Calculations on Ir on Si's site in diamond cubic Si in Fd-3m (charge -1, no free-carrier scattering, 1e20 defects/cm³) with r2SCAN + T-matrix and Boltzmann transport (remark: this method missed its lab check on dopants that give free carriers; rough, as its electronic state depends on the k-points) yield a decrease in the lattice contribution to the thermal conductivity at 300 K of 77 % and a Δ(1/κ) at 300 K of 20 m K/kW.
Calculations on Se at the N position (SeN) in β-Si3N4 (N site at Wyckoff 2c (3-fold axis), q = -1, without phonon–carrier scattering, defect density 1e20 cm⁻³, orientational average) with HSE06 (partly with r2SCAN force constants) + T-matrix and Boltzmann transport (remark: the same calculation in r2SCAN missed its lab check on dopants that give free carriers; the defect's scattering is probably a little low; may not be converged in the phonon mesh; this method makes the pure crystal's conductivity far too high; a defect's relative effect may be much too large) yield a decrease in the lattice contribution to the thermal conductivity at 300 K of 64 %.
Calculations on W on In's site in wurtzite InN in P63mc (charge +3, no free-carrier scattering, 1e20 defects/cm³, averaged over directions) with PBEsol (partly with r2SCAN force constants) + T-matrix and Boltzmann transport (remark: the same calculation in r2SCAN missed its lab check on dopants that give free carriers; the defect's scattering is probably a little low; from a small supercell, whose images affect the defect strongly; the host's gap nearly or wholly closes in this functional) yield a decrease in the lattice contribution to the thermal conductivity at 300 K of 56 % and a Δ(1/κ) at 300 K of 12 m K/kW.
With r2SCAN + T-matrix and Boltzmann transport, we obtain for Sn on P's site in zinc-blende AlP in F-43m (charge +1, 2 unpaired electrons, no free-carrier scattering, 1e20 defects/cm³) (remark: this method missed its lab check on dopants that give free carriers; the defect's scattering is probably a little low; leaves out scattering by the defect's spin or reorientation; rough, as its electronic state depends on the k-points) a decrease in the lattice contribution to the thermal conductivity at 300 K of 73 % and a Δ(1/κ) at 300 K of 26 m K/kW.